{"formula": "Ag2MnSiS4", "sg": "I-42m", "xc": "r2SCAN", "net spin moment [Bohr magnetons per atom]": 0.62}
{"formula": "Cs2NiBr5", "sg": "I4mm", "case": "(100) surface, 18.8 Å film", "xc": "HSE06", "net spin moment [Bohr magnetons per atom]": 0.12}
{"formula": "BaIr", "sg": "R-3m", "xc": "PBEsol", "remark": "doubtful", "net spin moment [Bohr magnetons per atom]": 0.18}
{"formula": "RhCo3Ni2Al6", "sg": "C2/m", "case": "(001) surface, 12.2 Å film", "xc": "HSE06", "net spin moment [Bohr magnetons per atom]": 0.33}